Computed values

Crystal; Case; Theory; Remark; Ga 2p core-level binding energy shift relative to the Ga average in the defect-free film [eV]
amorphous In-Ga oxide (In:Ga = 1:5); "Ga atom (neighbours O at 1.84, 1.85, 1.86 and 1.88 Å; nearest metal Ga at 3.16 Å; 2.27 Å from the defect) at an O vacancy (charge +2; the missing O was bonded to 1 In and 2 Ga; nearest metals Ga at 1.9 Å, In at 2.2 Å, Ga at 2.3 Å, Ga at 3.2 Å and Ga at 3.3 Å)"; HSE06 ΔSCF on r2SCAN geometries; "not checked against measurements; a learned potential made the glass; without the cell's charged background, about 0.2 eV higher per unit of positive charge"; 0.65
amorphous Ga-Zn oxide (Ga:Zn = 5:1); "Ga atom (neighbours O at 1.81, 1.85 and 1.85 Å; H at 1.62 Å; nearest metal Ga at 3.09 Å; 1.62 Å from the defect) at an O vacancy holding two H (charge 0; as two H on metals; the missing O was bonded to 3 Ga; nearest metals Ga at 1.8 Å, Ga at 2.1 Å, Ga at 2.2 Å, Ga at 3.1 Å and Zn at 3.4 Å)"; r2SCAN ΔSCF; "not checked against measurements; a learned potential made the glass"; -0.24
In-Ga-Zn oxide (amorphous, 1:4:1 metal atomic ratio); "Ga atom (with a share of the trapped electrons; neighbours O at 1.85, 1.90 and 2.00 Å; nearest metal In at 2.61 Å; 2.61 Å from the defect) at interstitial H (charge -1; as a hydroxyl; nearest metals Ga at 2.3 Å, Ga at 2.4 Å, Ga at 2.6 Å, Ga at 2.7 Å and Ga at 2.8 Å)"; r2SCAN ΔSCF; "not checked against measurements; a learned potential made the glass; metals trap two of the electrons, and in HSE06 such forms are almost never as stable as charge +1; includes a lasting rearrangement of the glass; without the cell's charged background, about 0.2 eV higher per unit of positive charge"; -0.44